DFT-r2SCAN predicts that the Zr-Cu compound ZrCu₅ in P6/mmm, #191 has a density of 8.316 g/cm3, a mean NN distance of 2.488 Å, a cell length a of 4.816 Å, a lattice parameter c of 4.066 Å and a mean Zr-site bond distance (CN = 6) of 2.780 Å. DFT-r2SCAN predicts that Ga₃AlAs₃Bi in R3m, #160 has a density of 5.577 g/cm3, a mean NN distance of 2.486 Å, a cell length a of 4.124 Å, a lattice parameter c of 40.63 Å and a mean Bi-site bond distance (CN = 4) of 2.659 Å. HSE06+D3 predicts that Hf₂Cl₄I₃Br in P1, #1 has a density of 4.450 g/cm3, a mean NN distance of 2.528 Å, a cell length a of 6.231 Å, a b-axis length of 6.614 Å, a lattice parameter c of 8.830 Å and an average nearest-neighbor distance for bromine atoms of 2.453 Å. DFT-r2SCAN gives Hg₂OTe in Cm, #8 a density of 9.166 g/cm3, a mean NN distance of 2.359 Å, a cell length a of 14.17 Å, a b-axis length of 4.226 Å, a lattice parameter c of 6.797 Å and a lattice parameter β (conventional cell) of 104.1 degrees.